According to HSE, Ga2Al2B2As5P (C2, monoclinic) has a ΔE_mix vs. Imm2 GaAlBP3 and Imm2 GaAlBAs3 of 8.445 meV per atom. According to LDA, the C_i^{0} defect in Cr3As (Pm-3n, cubic) (32-atom cell) has a density of states within about 0.4 eV of the Fermi energy of 0.937 states/eV per atom. At the r2SCAN+SOC level, Br substituting for Se (next to 2 Cu and 2 Rh) in Cu2RhSe4 (P2/m) (1 in 16) (remark: doubtful: it includes the strain energy of another functional's geometry) shows a substitution energy of -0.28 eV. According to GGA-PBEsol, Bi substituting for Sn in Ag6InSn (P-6m2) (1 in 6) has a substitution energy of 0.51 eV. At the MS0 level, TiNiCu2(010) surface (P2_1/m, monoclinic) (7.5 Å film) (remark: doubtful: it includes the strain energy of another functional's geometry) shows a surface energy per unit area of 2.02 J/m2. According to HSE, Na2ZnSnS4 (I-42m, tetragonal) has a V/N of 25.0 Å³/atom. At the r²SCAN level, InGa6AlN8 (P3m1) shows a lattice constant a of 3.213 Å and a unit-cell edge length c of 21.02 Å. At the HSE level, the Mg_Sc defect in ScIn2GaN4 (Cm, monoclinic) (1 in 4) shows a computed largest gap near EF of 2.175 eV and a computed HOMO-LUMO gap of 0.000 eV.